DFT results

With r2SCAN meta-GGA, we obtain for Lu3Mg3Pt4Bi5 (I-4m2) a ρ_calc of 10.83 g/cc, a decomposition energy (negative if stable) of 50 meV/atom, an atomization energy per atom of 4.29 eV atom⁻¹ and a DOS(E_F) of 0.122 per eV per atom.